LiBa4CuC2O10 [I-42m], +1.5% uniaxial strain along [100]
functional: M06-2X
calculated minimum direct energy gap: 6.531 eV